Calculations on TiTaWRu (P4mm) with PBEsol (remark: without LO-TO splitting) yield a highest phonon wavenumber at q = 0 (without LO–TO splitting) of 311 cm⁻¹.

With PBEsol, we obtain for CdAlSbSe (R3m) (-1% biaxial strain in the (0001) plane) (remark: without LO-TO splitting) a highest phonon wavenumber at q = 0 (without LO–TO splitting) of 340 cm⁻¹.